Calculated properties

vdW-DF-cx run on LaBr2 (lanthanum dibromide) (space group R3m), +2.4% biaxial strain in the (0001) plane (remark: without LO-TO splitting) finished: highest zone-center phonon = 180 cm-1
DFT (PBEsol) run on Ba2AuP (space group Fm-3m) (remark: without LO-TO splitting) finished: highest zone-center phonon = 146 cm-1
HSE06 hybrid DFT run on Al4PAs3 (space group P-4m2), +1% biaxial strain in the (001) plane finished: computed band gap = 2.02 eV
HSE12 run on Ag2CuAuSb2 (space group P-4m2) finished: density of states within about 0.4 eV of the Fermi level = 0.233 states/eV per atom, highest zone-centre vibration of the computed cell = 153.9 cm⁻¹
PET-OMat-S (machine-learned potential) run on Ir2CuPtAl4 (space group C222) finished: volume = 14.1 Å³/atom
MS-PBEl run on K2Na2SeTe (space group P4mm) finished: volume = 33.4 Å³/atom
DFT (PBEsol) run on ZrS2 (zirconium disulfide) (space group Fd-3m) finished: formation energy = -1.59 eV/atom [experiment: ZrS2 (hexagonal, P-3m1): formation enthalpy = -577.4 kJ/mol, or -1.995 eV/atom (298 K)]
HSE06 hybrid DFT run on Sr4Mg4SiGe3 (space group Pm) finished: formation energy = -0.55 eV/atom
r2SCAN meta-GGA run on Cd2Nb2S7 (space group C2/m) finished: volume = 26.6 Å³/atom
HISS run on RbKTl2Cu4Te4 (space group C2/m) finished: computed band gap = 1.52 eV
r2SCAN meta-GGA run on SrCu2 (space group I4_1/amd) finished: volume = 22.0 Å³/atom
DFT-LDA run on SnPb5Se6 (space group P-31m) finished: lowest optical phonon at the zone centre (negative if imaginary) = 19.34 cm⁻¹